tetragonal Ge2 Pt5 Rb1 [P4/mmm]; r2SCAN (remark: the magnetic order is undecided); total magnetic moment per atom: 0.07 μB/atom
orthorhombic Bi6 In2 Sr5 [Pbam]; r²SCAN+rVV10; total magnetic moment per atom: 0.00 μB/atom
trigonal Al35 As36 Cu1 [P-3m1]; PBEsol; total magnetic moment per atom: 0.00 μB/atom
orthorhombic Fe3 Pd5 [Cmmm]; r2SCAN; total magnetic moment per atom: 1.44 μB/atom